clean (001) surface of anatase TiO₂, etch step CHF3(g) → CF2 (near the surface, with no covalent bond to it) + F (on 1 Ti) + H (on 1 O), with the surface's Ti-O parted (CHF3 breaking its C-F bond), surface unit cell of 1.28 nm² / HSE06-D3(BJ)//r²SCAN+rVV10 (remark: not checked against measurements; a higher saddle may lie on the way; other bonds change too; the saddle covers only a later part of the step; the saddle covers only part of the step; the surface is metastable, as it has a lower form) / activation energy of the reverse reaction 0.22 eV
amorphous SiO₂ with a surface fluorine density of 4.1 nm⁻², surface Si atom (bonded to 4 O, and to N of the adsorbate; 1.2 Å below the adsorbate-free surface's top heavy atom) beside intact adsorbed HfCp(NMe2)3, coverage 0.69 × 10¹⁴ cm⁻² / PBEsol ΔSCF on r²SCAN+rVV10 geometries (remark: its lab check passed, but had no case like this; one small patch, and a learned potential made the glass; the surface is metastable, as it has a lower form) / Si 2p3/2 core ionization energy (relative to the vacuum level of the surface with no adsorbate, calibrated using one experimental peak) 108.73 eV / ΔEB(Si 2p3/2) relative to the substrate line -0.52 eV
diffusion of the O vacancy along the Σ5 (310)[001] symmetric tilt grain boundary in rock-salt MgO, q = 0 / r²SCAN (remark: this method missed its lab check; not relaxed in its magnetic state) / barrier height for diffusive migration along [001] 2.96 eV / barrier height for diffusive migration along [1-30] 3.31 eV / excess migration barrier over bulk for the easiest direction -1.71 eV / migration barrier in the easiest direction minus the bulk's, plus the segregation energy -2.39 eV
gaseous Si(OH)(OEt)2, name: diethoxo(hydroxo)silicon / binary-encounter-Bethe (BEB) theory on G0W0 levels//ωB97X-D3(BJ) (remark: not checked against measurements) / electron energy at the ionization cross section maximum 80 eV
hydroxylated (-111) surface of monoclinic ZrO₂, with 4.5 bridging OH per square nanometre, ordered monolayer of the silanetriol C18H40O3Si (O-H* + R-Si(OH)3 → O-Si(OH)2R* + H2O, R = octadecyl) / BEEF-vdW on rev-vdW-DF2 geometries (remark: not checked against measurements; the silanes aren't cross-linked; a small difference, which magnifies errors; at one density or more, includes a rearrangement of the surface; at one density or more, protons moved, so the layer isn't quite the equation's product) / reaction energy ΔEr per molecule inserted into the monolayer (from 2.25 to 4.51 molecules/nm², negative if downhill) -0.6 eV
amorphous Si₃N₄ with 4.3 NH₂/nm² and 4.3 NH/nm², band of the antisymmetric N-H stretch of NH2 bonded to Si (the higher in wavenumber of 2 such; one mode per cell) at the reacting site before the step N-H* + Hf(NMe2)4 → N-Hf(NMe2)3* + HNMe2, 1.2 nm² supercell / r²SCAN+rVV10 (remark: not checked against measurements; one small patch, and a learned potential made the glass) / IR intensity per cell from the dynamic dipole normal to the surface 3.0 km/mol
one He atom on free-standing graphene with a trivacancy / RPBE-D3(0) on r²SCAN+rVV10 geometries (remark: r2SCAN+rVV10 missed its lab check on the few such cases measured; partly strain, at r2SCAN+rVV10's lattice constant) / potential energy at the permeation saddle point relative to infinite gas–sheet separation 1.64 eV
InAl7N8 (space group Cm), Sr on In's site, an ordered alloy / HSE06 (remark: a further charge may be stable; not checked against measurements) / lowest stable charge state -1 e
cubic Y2O3 (space group Ia-3), Sn on Y's site, charge -2, spin 1/2, on the Y site with 6 O at a mean 2.28 Å, about C3 symmetry, nucleus: Y with 6 O at 2.21 to 2.36 Å, 3.56 Å from the atom with the most spin, mean of 3 alike / DD-PBE0 on HSE06 geometries (remark: this charge is never the stable one; the isotropic part lacks core polarization) / ⁸⁹Y Fermi contact coupling a_iso -5.37 MHz / Y-89 axial HFCC b (A∥ = a_iso + 2b) -1.50 MHz
biaxially strained GaAs(110) (−3.0% in plane, otherwise clean), reaction H* + H* → H2(g) (recombinative desorption) at two bonded surface atoms (Ga-H and As-H), surface cell area 1.27 nm² / HSE06-D3(BJ)//r²SCAN+rVV10 (remark: not checked against measurements) / energy of reaction to the separated products 0.17 eV / reaction energy, final state = products on the surface before desorption 0.07 eV / desorption energy of the gas-phase product 0.11 eV
reaction SiH₄(a) + F(a) → SiH₃(a) + HF(a) on Si-terminated (112) tetragonal MoSi₂ precovered to 16.9 F per nm², 1.24 nm² surface supercell / harmonic transition-state theory on rev-vdW-DF2 (remark: this method missed its lab check on clean surfaces' barriers; the surface itself rearranges; the layer rearranges into a higher form than its reference, and a lower one may exist; the layer has a lower arrangement that the search missed; the layer rearranges into a lower form than its reference; may include a further rebuilding of the surface; the barrier may be too low, as DFT didn't follow the whole path) / lg(k_rev/s⁻¹) at 300 °C, site-normalised, unit coverages 0.5
thermal atomic layer deposition of Mo on the (111) face of molybdenum from allyldicarbonyl(cyclopentadienyl)molybdenum(II) and then H₂O, doses: 10 Pa for 2 s then 100 Pa for 10 s, with 5 s purges / a mean-field microkinetic model on r²SCAN+rVV10//rev-vdW-DF2 (worse than guessing on published processes) (remark: this model missed its lab check; the precursor already loosens a ligand as it lands; the model has no sink for the precursor's carbon, so any that stays limits growth; no sign that the precursor is stable; saturation is unsure, as dense layers rebuild the surface) / ALD process window, max. temperature (50–400 °C scanned) 400 °C
wet-etch step in which aqueous OH⁻ breaks the Si-Ge bond of the SiGe cluster model Si(GeH₃)(OH)₂-GeH₃, associative pathway, 4 additional explicit waters, etchant concentration 1 mol/L / ωB97M-V/SMD//B3LYP-D4 (remark: this method missed its lab check; in ωB97M-V/SMD it lies below a neighboring minimum, so is no barrier from that side) / ΔG of TS2 vs. separated reactants (Si–Ge cleavage, 25 °C) 0.4 kJ/mol
Si₂H₆* → SiH₃SiH₂* + H* step on Ni/Si-terminated NiSi(111) carrying 0.6 preadsorbed 1,4-diisopropyl-1,4-diazabutadiene (iPr-dad) ligands per nm², 1.54 nm² cell, iPr-dad: 1,4-diisopropyl-1,4-diazabutadiene / optB88-vdW//rev-vdW-DF2 (remark: not checked against measurements; an adsorbed state may be short-lived) / energy change of the surface reaction, each species adsorbed on its own -1.45 eV
the reaction Ir(MeCp)(chd)* → Ir(cyclo[CH2CHCHCHCHCH])(MeCp)* + H* on Ir(111) precovered with 5.6 CO per nm², 1.61 nm² cell, chd: 1,3-cyclohexadiene / harmonic transition-state theory on rev-vdW-DF2 (remark: this method missed its lab check on clean surfaces' barriers; includes a transfer of charge that depends on the cell, and is probably overstated; may be too fast, as any rise to the separated fragments isn't counted) / base-10 logarithm of the forward reaction rate constant in s⁻¹ at 200 °C 12.5 / base-10 logarithm of the forward reaction rate constant in s⁻¹ at 300 °C 12.4 / base-10 logarithm of the forward reaction rate constant in s⁻¹ at 400 °C 12.4
chlorinated α-Al2O3(0001), with 5.1 terminal Cl and 5.1 bridging OH per nm², reaction O-H* + ZrCl4 → O-ZrCl3* + HCl (first ligand exchange), 1.37 nm² cell / transition-state theory on r²SCAN+rVV10 (remark: this method missed its lab check on barriers) / common logarithm of the rate coefficient in s⁻¹ for reaction from the adsorbed state at T = 300 °C -4.2 / common logarithm of the rate coefficient in s⁻¹ for reaction from the adsorbed state at T = 400 °C -1.7
a single Cu adatom on Al(111) with Zn in a quarter of its top layer / r²SCAN+rVV10 (remark: the added element's arrangement is assumed) / minimum adatom–Al distance in the ground-state adsorption geometry 2.31 Å / Δz from the clean surface's topmost atom, at the most stable binding site 1.41 Å / absolute value of the Hirshfeld-projected spin moment on the adatom, most stable site 0.00 μB
Si(NH₂)(OH)₂-NH₂ + N(CH₃)₄⁺/OH⁻ reaction in water (Si–N cleavage, silicon nitride cluster model), 1 M pre-complexed etchant, +3 explicit H2O, associative route / PBE0-D3(BJ)/SMD//B3LYP-D4 (remark: this method missed its lab check; the change with temperature is unreliable; ωB97M-V's Si-N barriers are far below those from measured etch rates) / common logarithm of the transition-state theory (TST) rate per bond per second with 1 molar pre-associated etchant at 80 °C 3.7
hydrogen transfer from adsorbed CH₂CCHC to the Si-terminated HfSi(210) surface (b < c < a setting) to form adsorbed CHCCHC / r²SCAN+rVV10//rev-vdW-DF2 (remark: the same calculation in rev-vdW-DF2 missed its lab check) / barrier height from the adsorbed reactant to the transition state 1.47 eV
iridium interstitial in amorphous SrTiO₃, q = +3 e, Fermi level in mid-gap, arithmetic mean over the global-minimum sites of the cells / r²SCAN (remark: not checked against measurements; a learned potential made the glass) / solution energy relative to bulk Ir 2.66 eV / formation energy with μ_Ir set to the energy of an isolated Ir atom -4.45 eV
beta-Ga₂O₃ (space group C2/m), Fe_Ga–F_O center, minimum-energy configuration at every charge state / DD-r²SCAN (remark: the pair may not be bound; the supercell may bias an open shell's anisotropy; not checked against measurements) / linear strain dependence of the formation energy under in-plane biaxial tension on (001), defect charge +2, Fermi level pinned at the valence band edge 21 meV/% / first derivative of the defect formation energy with respect to tensile strain, [100] uniaxial stress, q = +2, Fermi level pinned at the top of the valence band 50 meV/%
elementary step CH₂CHCH₂* → CH₂CCH₂* + H* on the Si-terminated (111) surface of NiSi₂ at a preadsorbed Si coverage of 2.6 nm⁻², 1.15 nm² surface supercell / harmonic transition-state theory on optB88-vdW//rev-vdW-DF2 (remark: the same calculation in rev-vdW-DF2 missed its lab check on clean surfaces' barriers; the surface itself rearranges) / base-10 logarithm of the forward reaction rate constant in s⁻¹ at 200 °C -1.6 / base-10 logarithm of the forward reaction rate constant in s⁻¹ at 300 °C 1.2 / base-10 logarithm of the forward reaction rate constant in s⁻¹ at 400 °C 3.2 / lg(k_rev/s⁻¹) at 300 °C, site-normalised, unit coverages -0.4
product complex of the gas-phase protolysis Ru(dmpd)2 + CH3OH → Ru(CH3O)(dmpd) + Hdmpd, singlet; Hdmpd: 2,4-dimethyl-1,3-pentadiene, dmpd: 2,4-dimethylpentadienyl / ωB97X-D3(BJ) / Ru-C internuclear distance for the bond broken in going from reactants to products 2.18 Å / Mayer bond order (MBO) of the Ru–C bond cleaved during the reaction 2.17 / H-O internuclear distance for the bond broken in going from reactants to products 2.04 Å / Mayer bond order (MBO) of the H–O bond cleaved during the reaction 0.03 / separation of the ruthenium and oxygen atoms between which the reaction forms a bond 2.07 Å / Mayer bond order (MBO) of the Ru–O bond created during the reaction 0.64
pseudomorphic Si0.5Ge0.5 on Si(001), Si vacancy (charge -1; spin moment 1 μB; 0.7 Å into the Si0.5Ge0.5 from the interface; nearest its centre are Si at 2.0 Å, Si at 2.0 Å and Ge at 2.0 Å) in a stack / PBEsol on HSE06 geometries (remark: atoms' shifts narrowly missed their lab check; one small model of the interface) / defect-induced Si 2p BE shift without final-state effects (mean of 2 atoms 2.0 Å from the defect center) 0.28 eV / initial-state Ge 2p binding energy shift due to the defect, for a single atom 2.0 Å from the defect centre -0.51 eV / initial-state Ge 2p binding energy shift due to the defect, for a single atom 2.1 Å from the defect centre -0.52 eV / defect-induced Ge 2p BE shift without final-state effects (mean of 2 atoms 3.5 Å from the defect center) -0.09 eV / initial-state Si 2p binding energy shift due to the defect, for a single atom 3.7 Å from the defect centre -0.15 eV / initial-state Ge 2p binding energy shift due to the defect, for a single atom 3.7 Å from the defect centre -0.26 eV
4H-SiC (space group P6₃mc), Ti_Si–P_Si center, 4H polytype, charge +1, on the Si site with 4 C at 1.88 to 1.89 Å, atom: C with 1 P at 1.78 Å, 2 Si at 1.90 Å and 1 Ti at 2.05 Å, 1.8 Å from the defect / PBEsol ΔSCF on r²SCAN geometries (remark: such values missed their lab check) / C 1s XPS chemical shift vs. the equivalent site in the defect-free crystal 0.56 eV / C 1s core-level binding energy shift relative to the average over C sites in the perfect crystal 0.53 eV
sulfur-doped BAs (F-43m) with a dopant concentration of 5.7×10²⁰ atoms/cm³ (1.56% of the arsenic replaced), periodic charge-neutral doping, pristine r2SCAN lattice constants, SOC not included / LAK on r²SCAN geometries (remark: not checked against measurements) / Fermi energy measured from the bottom of the conduction band for rigid filling of the undoped host bands with as many electrons 0.193 eV / rigid-band density of states at the Fermi level of the undoped host at the same electron concentration 4.7e+21 per eV per cm³
c-CeO₂(111) (fluorite, Fm-3m, free-standing slab, 5 cation layers), 2 O_ads (peroxide)/51 Å² on each face / r²SCAN+rVV10 (remark: not checked against measurements) / cation layer 1–2 spacing (surface layer = 1, avg. of both sides) 3.135 Å / cation layer 2–3 spacing (surface layer = 1, avg. of both sides) 3.135 Å
ZrSiO4 (space group I41/amd), P on Si's site next to interstitial H, charge 0, atom: O with 1 P at 1.63 Å and 2 Zr at 2.13 to 2.19 Å, 1.6 Å from the defect / PBEsol ΔSCF on r²SCAN geometries (remark: such values missed their lab check) / O 1s core-level shift (CLS) referenced to the ideal bulk crystal 0.13 eV
bare (111) face of Cu₂O, C atom (bonded to O and Mo, and to Cu of the surface) of intact adsorbed Mo(CO)6, coverage 0.81 × 10¹⁴ cm⁻² / r²SCAN ΔSCF on r²SCAN+rVV10 geometries (remark: not checked against measurements; another termination may be more stable; the surface is metastable, as it has a lower form; partly dissociated, with a bond stretched by over 18%; includes a rearrangement of the slab; a bond of the surface opens; less sure, as electrons probably drifted into a level that the hole pulls down) / C 1s XPS chemical shift vs. C bonded to O and Mo in gaseous molybdenum hexacarbonyl -1.88 eV / final-state (screening) part of the C 1s shift (relative to C bonded to O and Mo in gaseous hexacarbonylmolybdenum) -2.30 eV
outward diffusion of H at the stepped Rh(211) surface, the most weakly bound atom of an adsorbed layer of 15.5 H atoms/nm² (11 per cell), with the others left on the surface, from its most stable site 2.15 to 4.3 Å deep to that up to 2.15 Å deep, no tunneling / r²SCAN+rVV10 + harmonic transition-state theory on rescaled rev-vdW-DF2 geometries and vibrations (remark: not checked against measurements; the slab may have a lower magnetic state) / log₁₀(k/s⁻¹) at 200 °C 8.0 / log₁₀(k/s⁻¹) at 300 °C 8.8 / log₁₀(k/s⁻¹) at 400 °C 9.4
a single Mg adatom at a B step (with a triangular microfacet) of Cu(111) / RPBE (remark: the same calculation in r2SCAN+rVV10 missed its lab check on barriers) / upper-terrace surface diffusion activation energy, hop mechanism 0.020 eV / diffusion barrier for hopping along the lower step edge 0.165 eV / E_hop for descent over the step (from the upper edge) 0.353 eV / ES barrier for descent by hopping, E_saddle(step) − E_saddle(terrace) 0.340 eV / activation energy for step descent via the exchange mechanism, starting at the upper edge 0.231 eV / Ehrlich-Schwoebel (ES) barrier, exchange mechanism, as descent saddle minus terrace saddle 0.218 eV
c-Ge (Fd-3m) containing 1.4×10²¹ Cd atoms per cm³ on lattice sites (3.12 at.%), periodic neutral impurities, r2SCAN lattice of the undoped host, spin-orbit coupling neglected, conduction band minimum taken at the L point / TASK on r²SCAN geometries (remark: not checked against measurements) / doping-induced shift of the lowest level of the split conduction band edge 0.084 eV / fraction of conduction-band-edge spectral weight in the lowest of the split levels 70 % / dopant-induced shift of the second-lowest CBM sublevel 0.506 eV / spectral weight of the second-lowest level of the split conduction band edge 15 %